Calculated properties

| compound | symmetry | case | theory | result | measured |
|---|---|---|---|---|---|
| HoCuAs$_2$ | P4/nmm | - | r2SCAN | density 8.54 g/cm³; signed distance to the hull of all other phases (positive above) -23 meV/atom; DOS at the Fermi level 0.19 per eV per atom | - |
| NaCu2As2 | I4/mmm | - | r2SCAN+rVV10 | density 5.85 g/cm³; signed distance to the hull of all other phases (positive above) -28 meV/atom; crystal binding energy relative to isolated atoms 3.37 eV atom⁻¹; DOS at the Fermi level 0.23 per eV per atom | - |
| γ-GaSe | R3m | - | r2SCAN | density 4.80 g/cm³; signed distance to the hull of all other phases (positive above) -95 meV/atom; crystal binding energy relative to isolated atoms 3.38 eV atom⁻¹ | GaSe (hexagonal (lamellar)): density 5.01 g/cm³ |
| RbVTeO$_6$ | Ima2 | - | r2SCAN+rVV10 | static dielectric constant 25.7 | - |
| Sr$_2$ZnN$_2$ | I4/mmm | temperature: 300, bands: hse06, carriers: holes, doping: 19 | perturbation theory (r2SCAN) | electronic dielectric constant supplied to AMSET 5.6 | - |
| KCl$_3$ | Pnma | - | DD-r2SCANH | E$_g$^dir − E$_g$ (DD-r2SCANH) 0.09 eV | - |
| SeO$_2$ | Ama2 | - | r2SCAN | high-frequency dielectric constant 3.78; min ω$_{opt}$(Γ) 118 cm⁻¹; highest phonon frequency at Γ with the non-analytical term correction 967 cm⁻¹; mean polar phonon frequency 236 cm⁻¹ | - |
| CaIn2P2 | P63/mmc | - | r2SCAN+rVV10, averaged at 300 K | ⟨m$_h$*⟩ 0.22 mₑ | - |